Calculations on a sheet of Sn3GeC4 with SCAN (remark: doubtful: it includes the strain energy of another functional's geometry) yield a ΔE$_{mix}$ vs. isostructural 2D GeC and 2D SnC of 36.04 meV per atom.
Calculations on a two-dimensional structure of ordered Sn$_{0.25}$Ge$_{0.75}$C with PBE+D3(BJ) (remark: doubtful: the cell and its end members may not have kept one structure) yield a ΔE$_{mix}$ vs. isostructural 2D GeC and 2D SnC of 37.81 meV per atom.